{"formula": "cubic spinel ZnAl2S4", "case": "point defect V_{S}^×, S-rich", "xc": "r²SCAN", "E_f [eV]": 4.02}
{"formula": "Zn3TeSe2", "sg": "Cc, No. 9", "case": "point defect V_{Zn}^×, Zn-rich", "xc": "r²SCAN+rVV10", "E_f [eV]": 2.97}
{"formula": "GaHf3N2", "sg": "P63/mmc", "case": "neutral N vacancy, N-rich", "xc": "r²SCAN", "E_f [eV]": 3.90}
{"formula": "LaAgSb2", "sg": "P4/nmm", "case": "neutral La vacancy, La-rich", "xc": "r²SCAN", "E_f [eV]": 5.26}
{"formula": "Ti2SnO6", "sg": "P42/mnm", "case": "neutral O vacancy, O-rich", "xc": "r²SCAN", "E_f [eV]": 4.12}
{"formula": "Ca2PdGa3", "sg": "Cm, No. 8", "case": "point defect V_{Pd}^×, Pd-rich", "xc": "r²SCAN", "E_f [eV]": 2.09}
{"formula": "NaCuMnSe2", "sg": "P3m1, No. 156", "case": "point defect V_{Se}^×, Se-rich", "xc": "r²SCAN+rVV10", "E_f [eV]": 3.42}
{"formula": "Li2MgGeO4", "sg": "Pc, No. 7", "case": "point defect V_{Mg}^×, Mg-rich", "xc": "r²SCAN", "E_f [eV]": 9.66}
{"formula": "Y2Ag2InSn", "sg": "P3m1, No. 156", "case": "point defect V_{Sn}^×, Sn-rich", "xc": "r²SCAN+rVV10", "E_f [eV]": 2.82}
{"formula": "RhSnS", "sg": "P2_1/c, No. 14", "case": "point defect V_{Sn}^×, Sn-rich", "xc": "r²SCAN+rVV10", "E_f [eV]": 3.53}
{"formula": "Sc3Hf5N8", "sg": "R-3m", "case": "neutral N vacancy, N-rich", "xc": "r²SCAN", "E_f [eV]": 4.08}
{"formula": "AgCd2GaS4", "sg": "Pmn21", "case": "neutral Ag vacancy, Ag-rich", "xc": "r²SCAN", "E_f [eV]": 1.40}